Computed values

KAc2CuSe4 (potassium actinium copper selenide) [I-42d] by r²SCAN+rVV10 → net magnetic moment 0.00 μB per atom